First-principles data

Calculations on Be6CdH12 [R-3] with r2SCAN+rVV10 (remark: or more) yield a holes' least distance to the next band, among the states near their edge of 3.00 eV and a holes' distance to the next band at their edge of 3.00 eV.
With r2SCAN+rVV10, we obtain for CaMg2Mn2(CN2)5 [P-1] a holes' least distance to the next band, among the states near their edge of 0.33 eV, a hole mass in the lightest direction of 0.75 mₑ, a distance from the holes' edge to the other spin's of 0.00 eV and a holes' distance to the next band at their edge of 0.54 eV.
With r2SCAN+rVV10, we obtain for CuNbO3 [C2/m] a holes' least distance to the next band, among the states near their edge of 0.00 eV, a hole mass in the lightest direction of 9.57 mₑ, a hole mass in the heaviest direction of 29.72 mₑ, a distance from the holes' edge to the other spin's of 0.00 eV and a holes' distance to the next band at their edge of 0.32 eV.